First-principles data

- gaseous Ir(CO)⁻, singlet, anion of: carbonyliridium: ωB97X-D3(BJ) Ir partial atomic charge (Hirshfeld) -0.62 e, net Hirshfeld charge on coordinated CO -0.38 e
- gaseous IrBr4, name: iridium tetrabromide: ωB97X-D3(BJ) (remark: a ground state's spin is unsure) Ir partial atomic charge (Hirshfeld) 0.24 e, per-atom Br Hirshfeld charge -0.06 e, Hirshfeld spin density on Ir 0.66, Hirshfeld spin population per Br atom 0.09
- gaseous Ir(EtCp)2⁻, singlet, anion of: bis(ethylcyclopentadienyl)iridium: ωB97X-D3(BJ) Ir partial atomic charge (Hirshfeld) 0.10 e, least positive Hirshfeld charge on one ethylcyclopentadienyl ligand -0.67 e, most positive Hirshfeld charge on one ethylcyclopentadienyl ligand -0.44 e
- gaseous IrOBr3⁻, doublet, anion of: tribromooxoiridium: ωB97X-D3(BJ) Ir partial atomic charge (Hirshfeld) 0.21 e, O partial atomic charge (Hirshfeld) -0.25 e, minimum Hirshfeld charge on a single Br atom -0.35 e, maximum Br partial atomic charge (Hirshfeld) -0.27 e, Hirshfeld spin density on Ir 0.48, Hirshfeld spin density on O 0.47